First-principles data

Compound	System	Method	Remark	Thermodynamic energy threshold E_thr at 0 K [eV]
gas-phase ion-pair formation e⁻ + SbEt3 → SbEt2⁻ + C2H5⁺ + e⁻	-	ωB97M-V//ωB97X-D3(BJ)	not checked against measurements	9.38
gas-phase electron–SbOF₃ collision process yielding the SbOF₂⁺ fragment ion, a neutral F atom and 2 free electrons	-	r2SCAN-D4//ωB97X-D3(BJ)	not checked against measurements; a ground state's spin is unsure	14.86
dissociative electron attachment to gas-phase CoS yielding S⁻ and Co	-	ωB97M-V//ωB97X-D3(BJ)	not checked against measurements	1.51
electron-induced heterolytic cleavage AlCl₂ → AlCl⁺ + Cl⁻ in the gas phase	-	CCSD(T)//ωB97X-D3(BJ)	not checked against measurements	8.68
the gas-phase dissociative electron attachment e⁻ + TeMe(SMe) → Te(SMe) + CH3⁻	-	ωB97M-V//ωB97X-D3(BJ)	not checked against measurements	2.09
gas-phase ion-pair formation e⁻ + ZrCl(OMe)3 → Zr(OMe)3⁺ + Cl⁻ + e⁻	-	ωB97M-V//ωB97X-D3(BJ)	not checked against measurements	7.49
dissociative electron attachment to gas-phase CoI yielding I⁻ and Co	-	r2SCAN-D4//ωB97X-D3(BJ)	not checked against measurements	-0.21
gas-phase dissociative electron attachment e⁻ + TaPhF4 → TaF4 + Ph⁻	-	PBE0-D3(BJ)//ωB97X-D3(BJ)	not checked against measurements	2.53
electron-induced heterolytic cleavage TaH₂ → TaH⁺ + H⁻ in the gas phase	-	CCSD(T)//ωB97X-D3(BJ)	not checked against measurements; a ground state's spin is unsure	9.29
the gas-phase dissociative ionization e⁻ + Te(SiMe3)F → Te(SiMe3)⁺ + F + 2 e⁻	-	r2SCAN-D4//ωB97X-D3(BJ)	not checked against measurements	11.28
gas-phase dissociative ionization e⁻ + ZrCpCl3 → ZrCpCl2⁺ + Cl + 2 e⁻	-	r2SCAN-D4//ωB97X-D3(BJ)	not checked against measurements	11.64
dissociation of an isolated CF₃SF₅ molecule into SF₄CF₃ and F⁻ upon capture of a free electron	parent molecule: trifluoromethylsulfur pentafluoride	B2GP-PLYP-D3(BJ)//ωB97X-D3(BJ)	not checked against measurements	0.87
gas-phase dissociative ionization e⁻ + GaMe2Cl → GaMe2⁺ + Cl + 2 e⁻	-	ωB97M-V//ωB97X-D3(BJ)	not checked against measurements	10.60
dissociative ionization of gaseous TiO(OH)₂ by electron impact to give TiO(OH) + OH⁺ + 2 e⁻	-	r2SCAN-D4//ωB97X-D3(BJ)	not checked against measurements	18.31
dissociative (e,2e) ionization of gas-phase Zn(CF₃) to CF₃⁺ and neutral Zn	-	B2GP-PLYP-D3(BJ)//ωB97X-D3(BJ)	not checked against measurements	9.72
gas-phase dissociative electron attachment e⁻ + InMe2(CH2Ph) → InMe2 + CH2Ph⁻	-	ωB97M-V//ωB97X-D3(BJ)	not checked against measurements	1.40
gas-phase dissociative electron attachment e⁻ + SiCl3(OMe) → SiCl3⁻ + OCH3	-	B2GP-PLYP-D3(BJ)//ωB97X-D3(BJ)	not checked against measurements	2.17
gas-phase dissociative ionization e⁻ + FeCp2 → FeCp + Cp⁺ + 2 e⁻	-	r2SCAN-D4//ωB97X-D3(BJ)	not checked against measurements; a ground state's spin is unsure	12.76
gas-phase electron–SbHCl₂ collision process yielding the SbCl₂⁺ fragment ion, a neutral H atom and 2 free electrons	-	B2GP-PLYP-D3(BJ)//ωB97X-D3(BJ)	not checked against measurements	10.79
the gas-phase dissociative ionization e⁻ + MgH(iPr) → MgH + iPr⁺ + 2 e⁻	-	B2GP-PLYP-D3(BJ)//ωB97X-D3(BJ)	not checked against measurements	9.46
gas-phase dissociative ionization e⁻ + Se(vinyl)Cl → SeCl + C2H3⁺ + 2 e⁻	-	PBE0-D3(BJ)//ωB97X-D3(BJ)	not checked against measurements	11.72
dissociative ionization of gaseous Mo(CO)(NH₃) by electron impact to give Mo(CO) + NH₃⁺ + 2 e⁻	-	B2GP-PLYP-D3(BJ)//ωB97X-D3(BJ)	not checked against measurements	11.21
gas-phase dissociative ionization e⁻ + FeCpH → FeCp⁺ + H + 2 e⁻	-	r2SCAN-D4//ωB97X-D3(BJ)	not checked against measurements	9.76
gas-phase dissociative ionization e⁻ + Hf(MeCp)(NMe2)2 → Hf(MeCp)(NMe2) + NMe2⁺ + 2 e⁻	-	PBE0-D3(BJ)//ωB97X-D3(BJ)	not checked against measurements; a ground state's spin is unsure; the ion is taken intact, though it has a lower isomer	12.58
the gas-phase dissociative ionization e⁻ + WOF → WO⁺ + F + 2 e⁻	-	CCSD(T)//ωB97X-D3(BJ)	not checked against measurements	13.69
the gas-phase dissociative electron attachment e⁻ + GaFI → GaI + F⁻	-	ωB97M-V//ωB97X-D3(BJ)	not checked against measurements	-0.11
dissociation of an isolated Sn(SiCl₃)Cl₃ molecule into Sn(SiCl₃)Cl₂ and Cl⁻ upon capture of a free electron	-	r2SCAN-D4//ωB97X-D3(BJ)	not checked against measurements	-0.02
the gas-phase dissociative electron attachment e⁻ + ZrHCl3 → ZrHCl2 + Cl⁻	-	PBE0-D3(BJ)//ωB97X-D3(BJ)	not checked against measurements	1.54
dissociative electron capture by gaseous IrH(PF₃) to form the IrH⁻ anion and neutral PF₃	-	B2GP-PLYP-D3(BJ)//ωB97X-D3(BJ)	not checked against measurements; includes a large, rough spin-orbit shift; spin-contaminated	1.37
the gas-phase dissociative ionization e⁻ + GaMe(OH2) → GaMe + H2O⁺ + 2 e⁻	-	ωB97M-V//ωB97X-D3(BJ)	not checked against measurements	12.68
gas-phase electron–SnH₂F₂ collision process yielding the SnH₂F⁺ fragment ion, a neutral F atom and 2 free electrons	-	r2SCAN-D4//ωB97X-D3(BJ)	not checked against measurements	13.16
the gas-phase dissociative electron attachment e⁻ + BiF2 → BiF⁻ + F	-	PBE0-D3(BJ)//ωB97X-D3(BJ)	not checked against measurements	2.31